aminated monoclinic HfO2(001), with 3.8 bridging NH2 and 3.8 bridging OH per nm², surface Hf atom (bonded to 5 O and N, and to Cl of the adsorbate; 1.2 Å below the adsorbate-free surface's top heavy atom) beside reacted Cl2 (split into Cl (on Hf) and Cl (on N)), coverage 0.95 per nm²; r2SCAN on r2SCAN+rVV10 geometries (remark: the surface is metastable, as it has a lower form; other products may be lower); Bader atomic charge q(Hf) in the electronic ground state: 2.61 e; q_Bader(Hf) with the core hole (hole charge included): 2.70 e